Q: What does HSE06 on r²SCAN geometries give for an O atom (bonded to 2 In, 1 Ga and 1 Zn at 1.80 to 2.28 Å) in amorphous In-Ga-Zn oxide (In:Ga:Zn = 3:1:2) (defect-free, quenched sample 6) (remark: such values missed their lab check; a learned potential made the glass)?
A: The C_Q(¹⁷O) is -2.14 MHz.

Task: estimate the r2SCAN result for charge-compensated La/Ge co-doped polar orthorhombic Hf0.5Zr0.5O2 (Pca2_1) with La on 6.25% and Ge on 3.12% of cation sites and vacancies on 1.56% of O sites (fully relaxed, single Zr15Hf14La2GeO63 SQS).
Answer: orientationally averaged static dielectric constant, clamped cell 24.9, ε_aa(0) at fixed strain, a being the long axis 20.8, strain-clamped static dielectric constant ε_bb 27.1 and static dielectric constant parallel to the polarization axis c at constant strain 26.7

Task: estimate the r²SCAN with HSE06 band edges result for Si-site K (KSi) in sinoite (Si2ON2) (remark: an unsure finite-size correction).
Answer: ZPL for capture of a valence-band hole (initial charge state -3) 3.76 eV, Franck–Condon relaxation energy on hole trapping by the -3 charge state 0.68 eV, average phonon energy for hole capture in charge state -3 83 meV, lower bound to the Huang-Rhys S factor for hole capture at a centre in charge state -3 8.2, crossing-point barrier for nonradiative multiphonon hole capture by the center in charge state -3 3.49 eV and emission bandwidth at room temperature for hole capture by a center of charge -3 0.58 eV

Q: What does ωB97M-V/SMD//B3LYP-D4 give for the third transition state in the aqueous cleavage of the Si-O bond of Si(OSiH3)F2-OSiH3 (a cluster model of SiO2) by NH2OH (by its O) (3 further explicit waters, etchant at 1 mol/L, associative path; at this point: 3 H transfers)?
A: The Wiberg bond order between the central Si and the leaving O is 0.54, the intrinsic atomic orbital partial charge on the central silicon atom is 1.87 e and the IAO partial charge of the leaving oxygen atom is -1.02 e.

Q: What does transition-state theory on rev-vdW-DF2//r²SCAN+rVV10 give for the reaction O-[C4H12NSi]* + MoO2Cl2 → O-MoOCl2(O[C4H12NSi])* at a full inhibitor layer of bis(dimethylamino)dimethylsilane (bound by SiMe2(NMe2)2 + H* → SiC4H12N* + C2H7N; 0.7 per nm²) on methylated a-SiO2 representing SiOCH, with surface densities of 2.8 nm⁻² for Si-CH3 and 1.4 nm⁻² for OH (supercell area 1.45 nm², p_gas = 10 Pa) (remark: not checked against measurements; from a constrained structure, not a true saddle; one patch of a glass that a learned potential made; the product can fall back, so it assumes a further step that takes 1 s; the slab may have a lower form; with estimated vibrations)?
A: The log₁₀ of the net reaction rate per surface site (s⁻¹) at 250 °C, side reactions ignored is -13.4, the log₁₀ of the net reaction rate per surface site (s⁻¹) at 400 °C, side reactions ignored is -11.6 and the log₁₀ of the net reaction rate per surface site (s⁻¹) at 550 °C, side reactions ignored is -11.8.

Task: estimate the PBEsol result for interstitial-site C at the 70° asymmetric boundary joining (10 -6 -4 1) and (8 -6 -2 -9) grain surfaces in Ru (hcp) (rank 2 among 94 sites, lowest MLIP energy first, solute density 0.99 nm⁻²) (remark: not checked against measurements).
Answer: segregation energy vs. lowest-energy bulk site in Ru (E_seg < 0: bound) -1.71 eV

Task: estimate the HSE06 on r²SCAN geometries result for an O atom (bonded to 1 In and 2 Ga at 1.87 to 2.23 Å) in amorphous phase of InGaZnO4 (3 K/ps quench) (no defects, quench #7) (remark: such values missed their lab check; a learned potential made the glass).
Answer: C_Q(¹⁷O) 6.46 MHz

Q: What does r²SCAN on r²SCAN+rVV10 geometries give for the reaction Ta-O + NH3 → Ta-NH2 + H-O of one molecule with one Ta-O bond in glassy Ta2O5 (average of 3 typical bonds) (remark: the same calculation in r2SCAN+rVV10 missed its lab check on reaction energies; a learned potential made the glass; the search is unsure in glasses with a metal; at some sites the attacked bond doesn't fully break)?
A: The net reaction energy E_rxn (reference: molecule in vacuum and empty glass matrix, negative values favorable) is 1.43 eV.

Q: What does ωB97M-V//ωB97X-D3(BJ) give for gaseous GeMe2F (name: fluorodimethylgermanium) (remark: not checked against measurements)?
A: The ionization energy without geometry relaxation is 8.13 eV, the adiabatic ionization potential is 6.99 eV, the vertical EA is 1.02 eV, the EA_ad is 1.77 eV and the anion VDE is 2.25 eV.

Task: estimate the HSE06 ΔSCF result for a Si atom (bonded to 2 O at 1.60 to 1.61 Å and 2 N at 1.73 to 1.86 Å; 2.2 Å from the defect's centre; 2.0 Å into the amorphous Si4O5N2 from the interface) at interstitial H (charge +1; at the interface) in a stack of Si4O5N2 layer on the (001) surface of silicon (remark: atoms' shifts narrowly missed their lab check; one small model of the interface; the frozen core made Si's shifts 12% too large in test molecules; includes this model's interface dipole).
Answer: Si 2p core-level binding-energy shift ΔE_B from the average peak position inside the pristine silicon 4.42 eV

Q: What does RPBE give for the asymmetric 52.2° grain boundary (3 -4 0)/(2 -11 10) (Σ75) in fcc Rh (remark: not checked against measurements)?
A: The grain-boundary energy γ_GB is 1.38 J m⁻².

Q: What does r²SCAN+rVV10 give for the band of the Ge-H stretch of GeH bonded to three Ge (one mode per cell) at the reacting site after the step O-H* + Hf(NMe2)4 → O-Hf(NMe2)3* + HNMe2 on Ge(100)-(2×1), with one OH and one H on each dimer, and every OH on the same side of the row (1.3 nm² cell) (remark: not checked against measurements; this method's intensities are noisy on Si and Ge, and weak ones by twofold or more; the product may have lower forms)?
A: The out-of-plane IR intensity per cell is 16 km/mol.

Q: What does CCSD(T)//ωB97X-D3(BJ) give for gaseous CoBr(CO) (name: bromo(carbonyl)cobalt) (remark: not checked against measurements)?
A: The ionization energy without geometry relaxation is 9.12 eV, the adiabatic ionization potential is 8.79 eV, the vertical EA is 1.70 eV, the EA_ad is 2.04 eV and the anion VDE is 2.17 eV.

Task: estimate the r²SCAN + a Boltzmann size-effect model result for TaPd2 [Immm] (single-crystalline, (110) top surface, in-plane current with I ⟂ [1-10], specularity parameter p = 0 at all surfaces) (remark: not checked against measurements; its bulk resistivity comes from a calculation that missed its lab check).
Answer: square-wire resistivity at 295 K and 5 nm linewidth 74.8 uOhm cm, square-wire resistivity at 295 K and 10 nm linewidth 53.6 uOhm cm and square-wire resistivity at 295 K and 20 nm linewidth 42.0 uOhm cm

Task: estimate the r2SCAN result for a Si dangling bond (backed by two Si and one O) near the interface of SiO2 on Si(001) (model 3) (0.7 Å into the Si from interface 2, total charge 0, reaction: Si• + H2 → Si-H + H) (remark: one path at one site in one model; the released atom ends up bonded, not free; the same calculation in HSE06 missed its lab check).
Answer: energy change from the isolated neutral dangling bond and gaseous H2 to the initial state 0.52 eV, saddle-point energy relative to the neutral dangling bond and H2 at infinite separation 0.95 eV, E_FS relative to neutral DB + H2(g) 0.47 eV and asymptotic reaction energy (separated reactants to separated products) 1.30 eV

Q: What does ωB97M-V//ωB97X-D3(BJ) give for the gas-phase dissociative ionization e⁻ + TiCl2(NMe2)2 → TiCl(NMe2)2 + Cl⁺ + 2 e⁻ (remark: not checked against measurements)?
A: The E_th (thermochemical, 0 K) is 17.36 eV.

Q: What does HSEsol give for a native O interstitial (O_i) in ZnO (most stable geometry for each charge state) (remark: not checked against measurements)?
A: The Ω_rel at q = 0 is 10.6 Å3, the dE_f/dε for biaxial strain in the (001) plane, tension positive, q = 0 is -125 meV/%, the minimum ∂E_form/∂ε over orientations, uniaxial tension along [100] with lateral relaxation, charge state 0 is -46 meV/% and the rate of change of the formation energy with uniaxial-stress tensile strain along [100], q = 0, highest value over orientations is -12 meV/%.

Task: estimate the r²SCAN+rVV10 result for adsorption structure of TiCl4 on bare, non-hydroxylated β-Ga2O3(010) (non-dissociative adsorption, θ = 0.73 nm⁻²) (remark: partly dissociated, with a bond stretched by over 18%; the surface is metastable, as it has a lower form; a bond of the surface opens).
Answer: net QTAIM charge of the adsorbate -0.01 e and adsorption-induced vacuum level shift 0.34 eV

Q: What does optB88-vdW//rev-vdW-DF2 give for breakdown of CHCCHCHC already adsorbed on iridium (111) into CCHCHC* and CH* (remark: not checked against measurements)?
A: The ΔE of reaction with adsorbates at infinite separation is -0.28 eV.

Q: What does HSE06 give for vacant O site in amorphous In–Zn oxide (In:Zn = 1:1) (E_F = E_C, 26 sampled sites capable of trapping electrons) (remark: a learned potential made the glass; not checked against measurements)?
A: The share of sites most stable in charge state +2 is 73 % and the share of sites most stable in charge state 0 is 27 %.

Q: What does HISS give for C on Si's site next to a vacancy of Si in diamond cubic Si [Fd-3m] (net spin 1 μB at charge -1 and 0 μB at charge -2) (remark: the spin is unsure)?
A: The mass-weighted structural difference ΔQ = (Σ m_i ΔR_i²)^½ between charge states -1 and -2 is 4.27 amu^½ Å and the maximum atomic displacement between charge states -1 and -2 is 0.45 angstrom.

Q: What does r²SCAN+rVV10 give for Sc-doped Pbcn Hf0.5Zr0.5O2 (6.25 cat.% Sc) with compensating O vacancies on 1.56% of O sites (ε_xx = ε_yy = -3% referred to the polar phase's (001) plane, this phase's own lowest-energy orientation, one SQS realization, Hf15Zr15Sc2O63)?
A: The effective coordination number (ECN) of O is 2.9 and the mean interatomic distance from O to its bonded neighbors is 2.070 angstrom.

Q: What does RPBE//rev-vdW-DF2 give for the reaction CoCp2* → Co(Cp)* + (Cp)* on Al/Co-terminated CoAl(110) (remark: the program warned about an electronic state; the saddle has no imaginary mode on a rigid slab; DFT didn't follow the whole path; the reactant is unbound in this method, so this means little)?
A: The activation energy (E_a) relative to the adsorbed reactant state is 0.89 eV.

Q: What does PBEsol on r²SCAN geometries give for Mo on Ti's site in amorphous Ti42Si8N50 (mean over sites) (remark: not checked against measurements; a learned potential made the glass; other atoms move most in some hops; sites were chosen for an easy hop of the host's atom)?
A: The relative activation energy for vacancy hopping vs Ti (barrier difference less binding) is 0.45 eV.

Task: estimate the r2SCAN result for Sc-doped wurtzite GaN with Sc on 33.3% of cation sites ((0001) growth plane, -2% biaxial strain, disorder represented by a single quasi-random Ga32Sc16N48 supercell) (remark: not checked against measurements).
Answer: longitudinal wave velocity along the c axis at constant electric displacement 7.52 km/s

Task: estimate the optB88-vdW//rev-vdW-DF2 result for C6H6 overlayer on W(110) (1.78 nm² of surface per periodic cell) (remark: not checked against measurements).
Answer: average adsorption energy per adsorbate at a coverage of 0.6 nm⁻² (negative if bound) -2.36 eV, average adsorption energy per adsorbate at a coverage of 1.1 nm⁻² (negative if bound) -2.32 eV, average adsorption energy per adsorbate at a coverage of 1.7 nm⁻² (negative if bound) -2.27 eV, average adsorption energy per adsorbate at a coverage of 2.2 nm⁻² (negative if bound) -2.22 eV and average adsorption energy per adsorbate at a coverage of 2.8 nm⁻² (negative if bound) -1.70 eV

Q: What does a collision-limit estimate on CCSD(T)//PBE0-D3(BJ) give for the gas-phase reaction MoO2Cl2(thf) → MoO2Cl2 + THF (thf: tetrahydrofuran) (remark: not checked against measurements)?
A: The log10(k∞,max/s⁻¹) at 200 °C is 11.9 and the log10(k∞,max/s⁻¹) at 300 °C is 13.1.

Q: What does RPBE give for the Ru monomer on Co(0001) with a quarter of the first-layer atoms replaced by Ge (remark: not checked against measurements; functionals disagree on its spin; the added element's arrangement is assumed)?
A: The hopping barrier along the easiest diffusion direction is 0.203 eV and the exchange diffusion barrier with a surface atom is 0.617 eV.

Q: What does HSE06 give for an oxygen divacancy (VO–VO) in monoclinic HfO2 [P21/c] (most stable geometry for each charge state) (remark: its two charges lie on unlike sites or axes; not checked against measurements)?
A: The (0/−1) defect level above the top of the valence band is 4.91 eV, the linear pressure coefficient of ε(0/-1) − E_VBM is -1 meV/GPa and the d[E_C − ε(0/-1)]/dP is 1 meV/GPa.

Q: What does TASK on r²SCAN geometries give for hexagonal ZnO (P63mc) in which Ge substitutes for 2.08% of the Zn (dopant concentration 8.8×10²⁰ cm⁻³) (periodic neutral impurities, r2SCAN lattice of the undoped host, spin-orbit coupling neglected) (remark: the same calculation in HSE06 missed its lab check; the Fermi level is uncertain)?
A: The Fermi level relative to the valence band maximum is 3.288 eV and the upward shift of the absorption onset energy is 1.405 eV.

Q: What does r²SCAN on r²SCAN+rVV10 geometries give for intact adsorbed InMe3 on bare, unpassivated (100) TiN (0.86 nm⁻² coverage)?
A: The Φ_(surface+adsorbate) is 2.91 eV.

Q: What does r²SCAN on PBEsol geometries give for randomly distributed C_Si substitutional defects in NiSi2 [Fm-3m] (12.1 defects per 100 lattice sites, i.e. 18% of the Si sublattice) (remark: the lattice partly rebuilt itself on relaxing; a cell changed shape, which a film might not allow; not fully relaxed)?
A: The Fermi-level DOS per atom is 0.26 states/(eV atom).